Simulation summary

formula  space group  system  method  remark  calculated direct band gap [eV]
Li2CaI4  C2/m  -  HISS+SOC  -  5.219
GaAl4As5  I-4m2  (100) surface, 6.0 Å film  HSE06 hybrid DFT  -  1.198
GaAl₂P₃ (110)  Cmc2₁  7.6 Å slab  HSE06 hybrid DFT  -  2.675
NaInSe2  R-3m  (11-20) surface, 9.9 Å film  PBE0@PBE  -  2.563
Mg₂Cd₂STe₃ (010)  Cm  6.7 Å slab  HSE06 hybrid DFT  -  2.772
Hg₂SiS₄ (101)  I4̄2m  15.1 Å slab  HSEsol  -  2.750
BaMgH₄ (110)  Cmcm  3.9 Å slab  MS-B86bl  -  3.221
Bi₃InSe₆  Cmc2₁  -  HSE12s  -  1.410
CoVO₄ (001)  C2/m  11.8 Å slab  HSE06 hybrid DFT  -  2.614
Pb₅SSe₃Te (010)  Cm  8.7 Å slab  GGA-PBEsol  -  1.025
HfWO4  I41md  (110) surface, 9.6 Å film  DFT-LDA  doubtful: the gap is so narrow that the bands may be crossed or inverted  0.072
KLiMgO₂  C2/m  -  HISS  -  6.093
IrPTe  Pmn2₁  -  sX-LDA  -  1.472
Cd₂HgSe₂Te (010)  Cm  8.8 Å slab  HSE06 hybrid DFT  -  1.832
In₃AlN₂As₂ (010)  Cm  9.1 Å slab  HSE06 hybrid DFT  -  0.471
NaTaN₂  I4̄2d  -  GW (G0W0 from r2SCAN)  -  3.920